Q: What does r2SCAN meta-GGA give for CoN3Th2 (Immm, no. 71)?
A: The formation enthalpy is -1.43 eV/atom.

Q: What does r2SCAN+rVV10 give for Ba2Cu2Se5Th (C2/m, no. 12)?
A: The modulus of rigidity is 27 GPa and the Young's modulus of elasticity is 70 GPa.

Task: estimate the r2SCAN meta-GGA result for ClLiO3 (Pmn2_1, no. 31).
Answer: density 2.36 g/cm^3, decomposition energy ΔE_d (compound minus competing phases) 142 meV per atom and cohesive energy (E_coh) 2.98 eV/atom
When ClLiO3 (phase not stated) is measured, the density is 2.631 g/cm³ (293 K).

Task: estimate the r2SCAN meta-GGA result for Eu2Hf2O7 (P-4m2, no. 115) (remark: the magnetic order is undecided).
Answer: largest atomic magnetic moment 5.94 Bohr magnetons, μ_0M 0.93 T and energy change from FM to the most stable non-FM ordering 0.0 meV per magnetic atom

Task: estimate the r2SCAN meta-GGA result for Li2O5V2Zr (C2/c, no. 15).
Answer: decomposition energy ΔE_d (compound minus competing phases) 31 meV per atom

Q: What does DFT (PBE) give for Fe4MnSi2Ti (I4_1/amd, no. 141)?
A: The density is 7.09 g/cm^3, the decomposition energy ΔE_d (compound minus competing phases) is 10 meV per atom, the cohesive energy (E_coh) is 5.25 eV/atom and the total DOS at the Fermi energy is 0.85 per eV per atom.

Q: What does DD-r2SCANH with spin-orbit coupling give for FO4PTe (Cc, no. 9)?
A: The theoretical band gap is 7.83 eV.

Task: estimate the r2SCAN meta-GGA result for Ag3SbCl6 (C2/m).
Answer: density 4.20 g/cm^3, decomposition energy ΔE_d (compound minus competing phases) 23 meV per atom and cohesive energy (E_coh) 2.67 eV/atom